When Pb3ZnSSe3 (Amm2) is calculated with r2SCAN+rVV10+SOC, the formation energy from the elements is -0.54 eV/atom.